NbW2B (110) surface in P4_2/n, #86 | r²SCAN | E_vac − EF: 3.85 eV
rhombohedral MoS2 | r2SCAN+rVV10 | density: 4.91 g/cm3 | ΔE vs. competing phases: -258 meV per atom | atomisation energy per atom: 5.04 eV per atom; vs expt.: density 5.0098 g/cm³ (3R, single crystal); MoS2 (P63/mmc): cohesive energy 5.18 eV per atom